DFT results

| Crystal | Space group | System | Functional | Remark | Result |
|---|---|---|---|---|---|
| Ca2AsH | Cmcm | neutral Ca vacancy (8-fold site), 32-atom cell, from the pure elements | DFT-PBEsol | - | defect formation enthalpy ΔH_f 4.2 eV |
| titanium niobium nitride Ti₂Nb₄N₃ | Cm | W on the Nb site (WNb) (site 3 of 3), 1 in 12 | r2SCAN+SOC | doubtful: it includes the strain energy of another functional's geometry | substitution energy 1.0 eV |
| zirconium nickel silicide ZrNi₂Si₂ | I4/mmm | In on the Si site (InSi), 1 in 10 | optPBE-vdW | - | substitution energy 2.3 eV |
| intermetallic TaV₅W₆ | Immm | - | DFT-PBEsol | - | Debye temperature from elastic constants 310.2 K |
| FeIn₂Se₄ (iron diindium tetraselenide) | I4̄2m | (101) slab, 10.3 Å film | PET-OMat-S (machine-learned potential) | - | γ_surf 0.3 J/m2 |
| Hf6NiGa2 | P-62m | Zr substituting for Hf (14-fold site), 16.7% Zr | LAK | - | DOS within ~0.4 eV of E_F 0.840 states/eV per atom |
| intermetallic TmAu₂(001) surface | I4/mmm | 4.5 Å film | DFT-PBEsol | - | magnetic moment 0.4 μB per atom |
| Br₂Po₂Th(001) surface | C2/m | 6.7 Å film | DFT-r2SCAN | - | γ_surf 0.0 J/m2 |